cubic Sc2O3, Zr–H complex (Zr_Sc–H_i), charge 0, C1 symmetry, local vibrational mode: the 2nd highest of 3 / r2SCAN / ω_harm 1277 cm-1 / harmonic mode frequency ω (80-site supercell, Brillouin zone sampled at one point) 1323 cm-1 / harmonic frequency with the defect's H replaced by D 919 cm-1
MoP (space group P-6m2), V migration by the vacancy mechanism, on Mo's site, paired with a vacancy of Mo / r2SCAN (remark: not checked against measurements; activation energies built on it missed their lab check) / barrier to migration parallel to the (001) plane 3.99 eV / upper-bound activation energy for migration in three dimensions 5.33 eV / E_saddle,max (solute hops) − E_min (solute–vacancy pair) 2.80 eV
amorphous In-Ga oxide (In:Ga = 1:5), Ga atom (with a share of the trapped electrons; neighbours O at 1.89, 2.00 and 2.04 Å; nearest metal Ga at 2.83 Å; 1.51 Å from the defect) at an O vacancy (charge 0; the missing O was bonded to 4 Ga; nearest metals Ga at 1.5 Å, Ga at 2.0 Å, Ga at 2.3 Å, Ga at 2.4 Å and Ga at 3.3 Å) / LAK ΔSCF on r²SCAN geometries (remark: not checked against measurements; a learned potential made the glass) / E_B(Ga 2p) − ⟨E_B(Ga 2p, defect-free film)⟩ -0.75 eV
hexagonal GaN, Li–Sn complex (LiGa–SnGa), lowest-energy structure taken separately for each charge / HSE06 (remark: not checked against measurements) / relaxation volume ΔV_rel of the -1 charge state, Fermi energy at the valence band edge 6.7 Å³ / relaxation volume (charge state -1, electron reservoir at the CBM) 0.6 Å³ / ∂E^f/∂ε_biax, (001) plane, tensile ε > 0, q = -1, E_F = VBM -136 meV/% / rate of change of the formation energy with uniaxial-stress tensile strain along [100], q = -1, Fermi energy at the valence band edge, lowest value over orientations -47 meV/% / upper limit over orientations of the formation energy vs. tensile strain slope, uniaxial stress along [100], charge -1, Fermi energy at the valence band edge -45 meV/%
bulk GaP (F-43m) in which S substitutes for 6.25% of the P (N_S = 1.5×10²¹ cm⁻³), neutral dopants on a regular lattice, r2SCAN cell of the dopant-free crystal, SOC off / TASK on r²SCAN geometries (remark: not checked against measurements) / change in energy on doping of the lowest level arising from the conduction band edge splitting -0.124 eV / spectral weight of the lowest level formed by splitting of the conduction band edge E_c 86 % / doping-induced energy shift of the second level from the bottom of the split CB edge manifold 0.272 eV / spectral weight of the second-lowest CBM-derived level 8 %
tetragonal Hf0.5Zr0.5O2 in P42/nmc with La at 6.25% and Gd at 6.25% of the cation sites and O vacancies at 3.12% of the O sites for charge neutrality, cell and ions relaxed to zero stress, single Hf14Zr14La2Gd2O62 SQS cell / r²SCAN+rVV10 (remark: not checked against measurements; the tetragonal cell is distorted, and is tetragonal only on average) / bulk modulus K (VRH) 195 GPa / Hill-averaged shear modulus 51 GPa
hexagonal La2O3, Hf–Hf complex (HfLa–HfLa), charge -1, spin 1/2, about C1 symmetry, nucleus: La with 7 O at 2.35 to 3.13 Å, 3.65 Å from the atom with the most spin / r²SCAN on HSE06 geometries (remark: this charge is never the stable one; the cell is far too small for this state) / spin density integrated over the atom's Voronoi cell 0.133 electrons
first saddle point along the Hf–O bond-breaking path for Hf(OH)3-OHf(OH)3 (HfO2 cluster model) + F⁻ in water, 3 further explicit waters, etchant at 1 mol/L, a path on which the metal first binds the new group; at this point: Hf-F forms / B3LYP-D4/C-PCM / absolute value of the imaginary frequency 49 cm-1 / attack angle relative to the bond to the leaving group 91 °
elementary step AlH(CH3)2* → Al(CH3)2* + H* on the Al termination of Al3Ti(110) at 10.0 nm⁻² Cl precoverage, in-plane cell area 1.4 nm² / rev-vdW-DF2 (remark: this method puts whole depositions too far uphill; the surface itself rearranges; an adsorbed state may be short-lived; the layer rearranges into a lower form than its reference; the layer has a lower arrangement that the search missed; may include a further rebuilding of the surface) / Δ_rE for separately adsorbed species -0.52 eV
bare Mo(110), band of the Si-F stretch of F bonded to Si (one mode per cell) at the reacting site before the step F* + SiF3* → SiF4 (earlier: SiF4 dissociates at its bond to F), 1.1 nm² cell / r²SCAN+rVV10 / average interatomic distance in the bonds that stretch 1.587 Å / longitudinal Cartesian force constant between the bonded atoms 31.1 eV/Å²
amorphous In-Zn-O with In:Zn = 1:1, O atom (bonded to 1 In and 2 Zn; 3.82 Å from the defect) at an O vacancy holding two H (charge +2; as one H on metal and a hydroxyl; the missing O was bonded to 3 In and 1 Zn; nearest metals Zn at 1.8 Å, In at 2.2 Å, In at 2.3 Å, In at 2.8 Å and In at 3.0 Å) / r2SCAN (remark: not checked against measurements; a learned potential made the glass; without the cell's charged background, about 0.2 eV higher per unit of positive charge; with the core hole its sign may differ) / initial-state O 1s binding energy relative to the average for oxygen in the defect-free film 0.12 eV / defect-induced initial-state shift in the O 1s binding energy of the same atom 0.15 eV
orthorhombic Mo2C (space group Pbcn), Rh substitutional on Mo (RhMo), chemical potentials bounded by the elemental phases or spontaneous vacancy formation, competing compounds not considered / RPBE on r²SCAN geometries (remark: not checked against measurements) / solution energy of Rh under Mo-rich conditions, relative to bulk Rh 0.91 eV / solution energy of Rh under C-rich conditions, relative to bulk Rh 0.64 eV
a-In–Ga–Zn–O with cation ratio In:Ga:Zn = 1:4:1, O atom (bonded to 3 Ga; 3.98 Å from the defect) at an O vacancy (charge +2; the missing O was bonded to 1 In and 2 Ga; nearest metals In at 1.8 Å, Ga at 2.2 Å, Ga at 2.5 Å, In at 3.2 Å and Ga at 3.5 Å) / LAK on r²SCAN geometries (remark: such values missed their lab check; a learned potential made the glass; includes a lasting rearrangement of the glass) / oxygen-17 quadrupolar coupling C_Q 5.16 MHz
monoclinic HfO2, vacancy–Li complex (V_Hf–Li_i), charge -1, atom: Li with 5 O at 1.94 to 2.30 Å, part of the defect / PBEsol ΔSCF on r²SCAN geometries (remark: such values missed their lab check, which had only other elements) / ΔE_B(Li 1s) relative to Li_Hf (q = -3) 0.48 eV
InN (P63mc) with O on 2.78% of the N sites (8.9×10²⁰ cm⁻³), periodic array of neutral dopants, at the undoped r2SCAN lattice, no spin-orbit coupling / HSE06 on r²SCAN geometries (remark: not checked against measurements) / carrier group velocity at the Fermi surface divided by that of the pristine host band, corrected for the array's zone folding 1 / unfolded spectral weight at the Fermi wave vector k_F 97 % / proportion of the band's wavefunction weight on O sites at E = E_F 1.7 % / fraction of the band on the replaced host atom prior to doping, at the Fermi surface 1.7 %
single interstitial Be atom in a-Ni60Nb40, relaxed from the largest voids, site-averaged / r2SCAN (remark: a learned potential made the glass) / atomic magnetic moment of Be at the saddle of the minimum-barrier hop 0 μB / distance between Be and the closest neighboring atom at the saddle point of the lowest-barrier jump 2.06 Å